Calculated properties

Crystal	Symmetry	System	Functional	Remark	Result
AlB3N3As	P3m1	at 2 GPa	r2SCAN+D3(BJ)	-	DOS near E$_{F}$ (about ±0.2 eV) 0.197 states/eV per atom
C$_{2}$SiTa	R3m	-	PBE	-	DOS near E$_{F}$ (about ±0.2 eV) 0.387 states/eV per atom; average band velocity magnitude at E$_{F}$ 3.658 10⁵ m/s
B2AlP2As	P3m1	+2.4% uniaxial strain along [0001]	PBE+D3	-	elastic strain energy 7.549 meV/atom; uniaxial stress σ (positive in tension) 6.561 GPa
Co$_{2}$Fe$_{3}$Ni$_{7}$	Amm2	uniaxial strain ε = +1% along [001]	MEAM (force field)	-	elastic strain energy 0.800 meV/atom; uniaxial stress σ (positive in tension) 2.267 GPa
ordered Sn$_{1.5}$Ge$_{1.5}$N$_{4}$	C2	uniaxial strain ε = -0.5% along [100]	RPBE	-	m$_{h}$* (harmonic average over directions) 1.552 m0
AgGaHf$_{2}$O$_{6}$	P4/mmm	-	MS2	-	DOS near E$_{F}$ (about ±0.2 eV) 0.412 states/eV per atom
CaAl2HfO6	Imm2	-	LDA	-	m$_{h}$* (harmonic average over directions) 1.138 m0
Ge$_{2}$NiPtZr$_{2}$	P$\bar{4}$m2	-	SevenNet-l3i5+D3(BJ) (machine-learned potential)	-	K$_{0}$ 151 GPa
ordered BaZr$_{0.5}$Ti$_{0.5}$O$_{3}$	P4/mmm	at a pressure of 4 GPa	rev-vdW-DF2	doubtful	conduction-band effective mass 0.67 m0
ZnSiN2	R3m	-3% biaxial strain in the (0001) plane	PBE	doubtful	relative permittivity ε$_{r}$ (electronic contribution, averaged over directions) 5.908
FeI$_{2}$	-	2D sheet, isotropic in-plane strain of -2.4%	PBE	-	E$_{vac}$ − E$_{F}$ 4.86 eV
CoFe$_{5}$Mn	Cm	(100) in-plane biaxial strain of +1.5%	PBE	-	cell volume per atom 11.7 A^3/atom
As$_{6}$Bi	C2/m	-	PBE	-	theoretical bandgap energy 0.00 eV
Al$_{2}$In$_{4}$P$_{3}$Sb$_{3}$	Cm	uniaxial strain ε = +1.2% along [100]	r2SCAN	-	cell volume per atom 28.2 A^3/atom
ordered MgSe$_{0.75}$Te$_{0.25}$	P3m1	uniaxial strain ε = -0.8% along [1$\bar{1}$00]	PBEsol	-	average strain perpendicular to the loading direction 0.291 %
WVO4	Cmmm	+2.4% uniaxial strain along [100], other dimensions held	PBE	-	net spin moment 0.36 μB/atom